Simulation summary

Calculations on Ta2TiIr (No. 225) with mBEEF yield an E_f of -0.37 eV/atom.

With r2SCAN+D3(BJ), we obtain for Ta2MoVS8 (No. 25) an E_f of -1.19 eV/atom.

With DFT (r2SCAN), we obtain for WVCSi (Pmm2) an E_f of -0.08 eV/atom.

Calculations on α-Sn (Fd-3m) (-1% biaxial strain in the (111) plane) with optB88-vdW yield a DOS near EF (about ±0.2 eV) of 0.090 states/eV per atom, an E_strain of 1.685 meV/atom and a mean in-plane stress (negative in compression) of -0.760 GPa.

With HSEsol, we obtain for Ba2Zn2SiSn (P-6m2) a calculated VBM–CBM gap of 0.00 eV.

With PET-OMat-S (machine-learned potential), we obtain for ilmenite-type ZnGeO3 (No. 148) (-1.5% biaxial strain in the (11-20) plane) a mean atomic volume of 10.1 Å3/atom.

With DFT (r2SCAN), we obtain for FeMn4 (No. 87) (remark: not the ground state; doubtful; without LO-TO splitting) a highest Γ-point phonon frequency of 263 cm-1.

With DFT-LDA, we obtain for Ir2ZnGa (No. 123) (remark: without LO-TO splitting) a highest Γ-point phonon frequency of 264 cm-1.

Calculations on NiSnO3 (No. 148) (-2.25% uniaxial strain along [11-20]) with PET-OMat-S (machine-learned potential) (remark: without LO-TO splitting) yield a highest Γ-point phonon frequency of 606 cm-1.

Calculations on Ag3InCu2Sn2 (Amm2) with DFT (PBEsol) yield a DOS near EF (about ±0.2 eV) of 0.247 states/eV per atom.

With PET-MAD-S 1.6 (machine-learned potential), we obtain for LiSrP (No. 129) an isotropic shear modulus μ (Hill approximation) of 29.03 GPa, an E_VRH of 71.86 GPa, a c11 of 95.72 GPa, a c12 of 20.61 GPa, a c13 of 31.97 GPa and a c33 of 57.32 GPa.

With DFT (r2SCAN), we obtain for CaAl2Si2-type BaCd2As2 (P-3m1) (at 2 GPa) (remark: without LO-TO splitting) a highest Γ-point phonon frequency of 171 cm-1.